The initial uptake of MoCl5 after the inhibitor butylphosphonic acid (100 Pa; a layer with a one-molecule gap in each cell wherever it stays) on a-WO₃ vs. a-SiO₂ substrate pair (the former modeling W native oxide with 4.1 OH/nm², the latter with 4.1 OH/nm²) (precursor pressure of 10 Pa) was studied in transition-state theory on r2SCAN+rVV10 (no better than guessing on published processes) (remark: this method missed its lab check on sticking probabilities; first steps on ideal surfaces, not a film's selectivity; one patch of a glass that a learned potential made; the limits are for a further step that takes 1 s or no time; the slab has a lower form; this approach missed its lab check on selectivity; uptake on oxidised W is rough), where its lower limit of log10 of the uptake rate on oxidised W over that on SiO2 (250 °C) equals -0.2, its lower limit of log10 of the uptake rate on oxidised W over that on SiO2 (400 °C) equals -0.9, its lower limit of log10 of the uptake rate on oxidised W over that on SiO2 (550 °C) equals -1.4, its upper limit of log10 of the uptake rate on oxidised W over that on SiO2 (250 °C) equals 0.9, its upper limit of log10 of the uptake rate on oxidised W over that on SiO2 (400 °C) equals 1.0 and its upper limit of log10 of the uptake rate on oxidised W over that on SiO2 (550 °C) equals 1.0.